Calculated properties

Compound & Symmetry & System & Theory & Energy of a vacancy of O in a face [eV] \\
\hline
SrNiO3 & Pnma & element: O & r2SCAN & 1.90 \\